Within r2SCAN+rVV10, the reaction Si-Si + HCl → Si-Cl + H-Si of one molecule with one Si-Si bond in a-SiOₓ (x = 1.5, Si44O66 model) (one site selected for a low-lying transition state, d(Si–Si) = 2.38 Å, attacked Si with 3 O and 1 Si neighbors, leaving Si with 2 O and 2 Si, ∠ at the latter = 108°, 108° and 115° from this bond) (remark: the glass is a bond-switching model; other bonds change too; the highest of 2 saddles) is found to have a change in zero-point energy from the isolated gas molecule and empty glass to the transition state of 0.00 eV.
The etch step (*O)2(*SiCl)SiCl + Cl(g) → (*O)2SiCl2 + *SiCl• (Cl• breaking the Si-Si dimer bond; O inserted in two of its back bonds) on Cl-terminated Si(100)-(2×1), one Cl per dimer atom (1.18 nm² surface cell) was studied in r2SCAN+rVV10 (remark: without the halogen atom's spin-orbit coupling), where its zero-point vibrational energy correction to the TS energy, with separated reactants as the zero of energy equals -0.01 eV and its zero-point correction to the adsorption energy before reaction equals 0.01 eV.